DFT results

Formula  Symmetry  Theory  Mean density of states in a window of roughly ±0.2 eV centred on EF [states/eV per atom]  avg. Fermi velocity vF [10⁵ m/s]
TiTaZnC  R3m  DFT-LDA  0.680  3.027